Computed values

compound; space group; case; functional; remark; principal ¹⁷⁷Hf hyperfine value (smallest in size) [MHz]; principal ¹⁷⁷Hf hyperfine value (middle in size) [MHz]; principal ¹⁷⁷Hf hyperfine value (largest in size) [MHz]
ferroelectric orthorhombic hafnium dioxide; -; Si_Hf-Mg_Hf complex, charge -1, spin 1/2, about C1 symmetry, nucleus: Hf with 7 O at 2.05 to 2.32 Å, 3.45 Å from the atom with the most spin; HSE06 hybrid DFT; "this charge is never the stable one; the electron may be partly the host's own; the isotropic part lacks core polarization"; -5.36; -5.70; -5.98
hafnon (hafnium(IV) silicate); -; V_Hf-F_O complex, charge 0, spin 1/2, about C1 symmetry, nucleus: Hf with 8 O at 2.11 to 2.27 Å, 4.59 Å from the atom with the most spin; HSE06 hybrid DFT; "this charge is never the stable one; the isotropic part lacks core polarization"; -1.28; -1.34; -1.47
HfZrO4; Pc; Sc on Hf's site next to Ta on Hf's site, polar orthorhombic phase, Hf and Zr in alternate (001) planes, charge -1, spin 1/2, about C1 symmetry, nucleus: Hf with 7 O at 2.04 to 2.27 Å, 3.79 Å from the atom with the most spin; HSE06 hybrid DFT; "hardly checked against measurements for such a metal; the isotropic part lacks core polarization"; 1.76; 1.95; 2.88